Calculations on hexagonal ErPt₅ (P6/mmm, no. 191) with GGA-PBEsol yield a spin polarization ratio near the Fermi energy of -58.56 % and a maximum local spin moment of 2.538 μ_B. With SCAN+rVV10, we obtain for tetragonal Y₂MoO₂ (I4/mmm, no. 139) (remark: not the ground state; doubtful) a spin polarization ratio near the Fermi energy of -37.37 %. With HSE, we obtain for LaCoZn (P-6m2) (on the lattice of LaIrZn) a spin polarization ratio near the Fermi energy of -38.17 % and a maximum local spin moment of 2.037 μ_B. Calculations on tetragonal Y₂TiNbGe₂ (P-4m2, no. 115) (in the Sc₂TiNbGe₂ lattice) with GGA-PBEsol yield a spin polarization ratio near the Fermi energy of 8.50 %, a maximum local spin moment of 0.122 μ_B, a ħω_p (directional average) of 3.098 eV, a bare in-plane plasma frequency ωp,ab of 3.391 eV, a ħω_p,c of 2.404 eV and a ρ × λ (directional average) of 16.26 10⁻¹⁶ Ω m². Calculations on tetragonal Ba₂RuSnO₆ (P4/mmm, no. 123) with r²SCAN (remark: doubtful) yield a spin polarization ratio near the Fermi energy of -87.06 %, a modulus of rigidity (Hill average) of 100.3 GPa, a modulus of elasticity (Hill average) of 250.8 GPa, a C11 of 314.7 GPa, a C12 of 93.12 GPa and a C13 of 98.70 GPa. Calculations on monoclinic Ag₄Ni (C2/m, no. 12) with SOGGA (remark: doubtful) yield a spin polarization ratio near the Fermi energy of -6.49 % and a maximum local spin moment of 0.074 μ_B. Calculations on hexagonal Sc₃Co (P6₃/mmc, no. 194) (in the Sc₃Sn lattice) with HSE yield a spin polarization ratio near the Fermi energy of 2.35 % and a maximum local spin moment of 2.220 μ_B. Calculations on cubic dicobalt germanide (Fm-3m, no. 225) with GGA-PBEsol (remark: doubtful) yield a spin polarization ratio near the Fermi energy of -25.39 % and a maximum local spin moment of 0.248 μ_B. Calculations on orthorhombic LiPr₂Se₃H (Immm, no. 71) with GGA-PBEsol yield a spin polarization ratio near the Fermi energy of 99.67 % and a maximum local spin moment of 1.957 μ_B. Calculations on rhombohedral LiNi (R-3m, no. 166) (in the MgNi lattice) with vdW-DF-C09 yield a spin polarization ratio near the Fermi energy of -34.11 % and a maximum local spin moment of 0.132 μ_B. With r2SCAN+rVV10, we obtain for cubic Co₇Cu (Fm-3m, no. 225) a spin polarization ratio near the Fermi energy of -68.55 % and a maximum local spin moment of 1.925 μ_B. Calculations on cubic perovskite barium ruthenate (Pm-3m, no. 221) with DFT-LDA yield a spin polarization ratio near the Fermi energy of 2.70 %. With GGA-PBEsol, we obtain for cubic Mn₄Pd₄BiSb₃ (P-43m, no. 215) a spin polarization ratio near the Fermi energy of 50.56 %, a modulus of rigidity (Hill average) of 22.83 GPa, a modulus of elasticity (Hill average) of 63.93 GPa, a C11 of 125.1 GPa, a C12 of 97.05 GPa and a C44 of 31.68 GPa. Calculations on cubic Ni₇Ag (Fm-3m, no. 225) (in the Pd₇Ag lattice) with rev-vdW-DF2 yield a spin polarization ratio near the Fermi energy of -83.25 % and a maximum local spin moment of 0.736 μ_B. Calculations on trigonal TiPdTe₄ (P-3m1, no. 164) (in the PtPdTe₄ lattice) with r²SCAN yield a spin polarization ratio near the Fermi energy of 65.80 %, a maximum local spin moment of 0.482 μ_B, a ρ × λ (directional average) of 29.29 10⁻¹⁶ Ω m², a basal-plane resistivity scaling figure of merit (ρ0λ) of 23.81 10⁻¹⁶ Ω m² and a ρλ product along [001] of 54.23 10⁻¹⁶ Ω m². Calculations on cubic V₃Cr (Fm-3m, no. 225) (in the V₃Mo lattice) with r²SCAN (remark: doubtful) yield a spin polarization ratio near the Fermi energy of -36.05 % and a maximum local spin moment of 1.586 μ_B.